DFT results

* Cu2HgSnTe2S2 [C2]: r²SCAN+rVV10 net magnetic moment 0.00 μB/atom
* YBiO3 [R3c]: r2SCAN net magnetic moment 0.00 μB/atom
* Ge₂LaRh(131) surface [Cmcm, #63]: r2SCAN (remark: on (131), nearest to Rh) barrier to splitting gaseous H2 in r2SCAN 0.06 eV
* As₁₁BiGa₁₂ [P3m1, #156]: r2SCAN net magnetic moment 0.00 μB/atom
* ordered Ba₀.₅Ca₀.₅Sn [Pmmn, #59]: r²SCAN, from the Fermi surface mean plasma frequency 2.06 eV
* Ge₂MoN₄ [R3m, #160]: r2SCAN energy of the cheapest swap of two unlike atoms 6.88 eV
* BiPtSb [P3m1, #156]: r²SCAN+D4 shear modulus 14 GPa, Young's modulus 37 GPa
* DyPaO4 [R-3m]: r2SCAN formation energy -4.04 eV/atom
* Dion–Jacobson Ba₂CsO₁₀Ta₃: r2SCAN mean surface energy of the equilibrium shape 0.52 J/m², share of the equilibrium shape on its main form of face 64 %, flatness of the equilibrium shape 3.46, elongation of the equilibrium shape 1, sphericity of the equilibrium shape 0.70, formation energy of a 5 nm particle -3.085 eV per atom
* Ba₂HfO₆Zr [Fm3̄m, #225]: HSE06 calculated band gap 4.93 eV
* langasite-type CTAS: HSE06 net magnetic moment 0.00 μB/atom
* Li7Ge2B3O12 [P-4]: B3LYP net magnetic moment 0.00 μB/atom
* Cd₂Ni₆Sn₂Tl [R3̄m, #166]: r2SCAN volume 16.2 Å³/atom
* UReB4 [P-3m1]: r2SCAN density 12.70 g/cm³, cohesive energy 6.63 eV/atom, states at Fermi level 0.455 per eV per atom
* C₃LaO [P3̄m1, #164]: r²SCAN+rVV10 mean surface energy of the equilibrium shape 1.26 J/m², flatness of the equilibrium shape 2.12, elongation of the equilibrium shape 1, sphericity of the equilibrium shape 0.85, formation energy of a 5 nm particle -1.171 eV per atom
* Pd₁₆Si₇Ta₆ [Fm3̄m, #225]: r2SCAN formation energy -0.46 eV/atom
* In₂O₆W(101̄1) surface [P321, #150], another cut of the same face: r2SCAN (remark: may be polar) surface energy 1.49 J/m2
* Cu₂OTi₂(011̄2) surface [P3̄m1, #164]: r2SCAN work function 3.38 eV
* Na₆O₈W [P2₁/m, #11]: r2SCAN density 3.41 g/cm³, energy above competing phases 119 meV/atom, cohesive energy 4.14 eV/atom
* Se₄TaTi [P2/m, #10]: rev-vdW-DF2 net magnetic moment 0.00 μB/atom
* K7BiTe2 [Immm]: r²SCAN+rVV10 bulk modulus 15 GPa
* HfSbSeSi₄TiZr [Pmm2, #25]: r2SCAN density 6.43 g/cm³, energy above competing phases 73 meV/atom, cohesive energy 5.20 eV/atom, states at Fermi level 0.28 per eV per atom
* Mo₃O₆Rb [P2₁/m, #11]: r2SCAN volume 15.1 Å³/atom
* Fe3Ga4 [C2/m]: r2SCAN density 7.73 g/cm³, energy above competing phases -1 meV/atom, cohesive energy 3.73 eV/atom, states at Fermi level 0.35 per eV per atom; vs experiment: density 7.58 g/cm³ (Fe3Ga4 type, monoclinic, direct density measurement)